DFT-r2SCAN predicts that rhombohedral Hf3Al2B4 (space group R32, no. 155) (+1.6% uniaxial deformation along [1-100], cell otherwise fixed) has a min. optical phonon freq. at Γ (imag. as negative) of 111.5 cm^-1.
DFT-PBEsol predicts that orthorhombic CoAu2CuSn2 (space group Immm, no. 71) (+1.5% [100] uniaxial strain) (remark: not the ground state) has a min. optical phonon freq. at Γ (imag. as negative) of 56.74 cm^-1.
DFT-PBEsol gives Hf3NbPd8 (space group C2/m) (on the lattice of NbV3Pd8) a min. optical phonon freq. at Γ (imag. as negative) of 101.7 cm^-1.
HISS predicts that trigonal KNaPH (space group P3m1, no. 156) has a min. optical phonon freq. at Γ (imag. as negative) of 77.89 cm^-1.
DFT-r2SCAN predicts that GaAl3N2As2 (space group Cmm2) has a min. optical phonon freq. at Γ (imag. as negative) of 115.6 cm^-1.
HSE12s predicts that BaAu2Sn2 (space group I4/mmm) has a min. optical phonon freq. at Γ (imag. as negative) of 45.43 cm^-1.
DFT-r2SCAN predicts that tetragonal TaCo2B2 (space group I4/mmm, no. 139) (-0.75% isotropic strain within the (110) plane) has a min. optical phonon freq. at Γ (imag. as negative) of 158.8 cm^-1.
PET-OMAD-S (machine-learned potential) predicts that rhombohedral ScBiS3 (space group R3c, no. 161) has a min. optical phonon freq. at Γ (imag. as negative) of 57.48 cm^-1.
PET-OMat-S (machine-learned potential) predicts that Mg4Mn4Si3Ge (space group I4mm) (remark: not the ground state) has a min. optical phonon freq. at Γ (imag. as negative) of 115.4 cm^-1.
DFT-r2SCAN gives tetragonal TiVRu2Si4 (space group P4/mmm, no. 123) (at the lattice parameters of TiVNi2Si4) a min. optical phonon freq. at Γ (imag. as negative) of 103.4 cm^-1.
rev-vdW-DF2 predicts that triclinic NbSe2IBr (space group P-1, no. 2) has a min. optical phonon freq. at Γ (imag. as negative) of 55.00 cm^-1.
HSE06+D3(BJ) gives monoclinic Bi2OS2 (space group C2/m, no. 12) a min. optical phonon freq. at Γ (imag. as negative) of 37.17 cm^-1.
MACE-MPA-0+D3(BJ) (machine-learned potential) predicts that KLiMgS2 (space group I-4m2) has a min. optical phonon freq. at Γ (imag. as negative) of 72.59 cm^-1.
PET-MAD-S 1.6+D3(BJ) (machine-learned potential) gives rhombohedral GaBP2 (space group R3m, no. 160) a min. optical phonon freq. at Γ (imag. as negative) of 132.0 cm^-1.
PET-OMAD-S (machine-learned potential) predicts that tetragonal Ag5Al (space group P4/mmm, no. 123) (+1.5% uniaxial deformation along [100], cell otherwise fixed) has a min. optical phonon freq. at Γ (imag. as negative) of 54.71 cm^-1.
DFT-r2SCAN gives rhombohedral indium gallium zinc oxide (InGaZnO4) (space group R3m, no. 160) (-1.5% [11-20] uniaxial strain) a min. optical phonon freq. at Γ (imag. as negative) of 88.68 cm^-1, a mean electronic dielectric constant ε_∞ of 4.071 and a direction-averaged n(0) of 2.018. When unstrained InGaZnO4 (phase not stated) is measured, the electronic permittivity is 3.6.